compound  system  method  remark  ΔE_seg (bulk Ru substitutional reference, negative = exothermic segregation) [eV]
Ag impurity at the Σ7 (21-30)[0001] symmetric tilt grain boundary in hexagonal close-packed Ru  solute replacing Ru at 2.1 Å from the GB plane, coverage of 1 atom per 0.61 nm²  r²SCAN  this method missed its lab check  -0.43